First-principles data

1. triclinic Sr$_{3}$Co$_{2}$O$_{7}$ (strontium cobalt oxide) (space group #2): r²SCAN+U net moment 0.0 μB/atom
2. cubic Cs2 Ge1 I6 (space group #225): HSE06 calculated least direct gap 0.33 eV